First-principles data

Se-site-doped 2H-MoSe2 (P63/mmc) with an atomic ratio P/(Se + P) of 1% (3.2×10²⁰ cm⁻³), bulk layered host at its undoped r2SCAN+rVV10 lattice constants, regularly spaced neutral dopants, without spin-orbit effects
functional: TASK on r²SCAN+rVV10 geometries
remark: not checked against measurements
depth of the Fermi level below the VBM (pristine host, same hole density, compensating jellium): 0.190 eV